ScAlIrO6 (P-31c); DFT (r2SCAN); electrons per atom (filled shells, O 2p): 4.9; band centre from the valence band top (filled shells, O 2p): -3.26 eV
SrPt$_{2}$GaSi (P4/nmm); DFT (r2SCAN); quadrupole coupling size (Ga): 9.81 MHz; highest NQR line (Ga): 4.90 MHz; field gradient Vzz (Si): -1.20 ×10²¹ V/m²; field gradient's asymmetry (Si): 0.00
K2AgPbF6 (P21/c); hybrid DFT (HSE06); calculated band gap with spin-orbit coupling: 0.00 eV
Hf2Te3 (P21/m); r²SCAN+rVV10; absorption of a small sphere in water (400 to 700 nm): 12 μm²/μm³; absorption of a small sphere in water (700 to 1350 nm): 8.6 μm²/μm³
C$_{15}$H$_{15}$NO$_{8}$ (P$\bar{1}$); r²SCAN+rVV10; formation energy: -0.3 eV/atom
Ta8Pt (I4/mmm); DFT (r2SCAN); shear modulus: 82.2 GPa; Young's modulus: 219 GPa; Poisson ratio: 0.33; density: 17.2 g/cm³; hydrostatic bulk modulus: 219 GPa; universal anisotropy index: 0.05
Ni$_{3}$GaAl$_{2}$ (P4/mmm); DFT (r2SCAN); mean interband ε2 from 800 to 2500 nm: 3.6
LaAcI5 (P21/m); r²SCAN+rVV10; electrons per atom (filled shells, La 5d): 1.9; electrons per atom (filled shells, La 4f): 0.2; band centre from the valence band top (filled shells, La 4f): -2.60 eV; electrons per atom (filled shells, Ac 6d): 2.0; electrons per atom (filled shells, Ac 5f): 0.4; band centre from the valence band top (filled shells, Ac 5f): -3.35 eV